{"formula": "clean TiN(100)", "case": "reaction Ru(tmm)(CO)3 → Ru(tmm)(CO)2* + CO* (Ru(tmm)(CO)3 = tricarbonyl(trimethylenemethane)ruthenium) at a full inhibitor layer of ethanol (bound by EtOH → C2H5O* + ½ H2; 6.7 per nm²), less one molecule per cell,, surface cell area 1.78 nm², p = 10 Pa", "xc": "transition-state theory on rev-vdW-DF2//r2SCAN+rVV10", "remark": "not checked against measurements; with estimated vibrations", "Arrhenius activation energy referenced to the adsorbed state at 250 °C [eV]": 1.89, "log10 of the first-order rate constant for reaction of the adsorbed species, in s⁻¹, at 250 °C": -7.0, "log10 of the reverse rate constant in s⁻¹ at 250 °C": 9.4, "log10(r_fwd / s⁻¹) per site at 250 °C, reverse reaction neglected": -16.6}